Calculated properties

- Hg4STe3 (space group R3m), on the lattice of Cd4STe3: r²SCAN+SOC DOS within ~0.2 eV of EF 0.036 states/eV per atom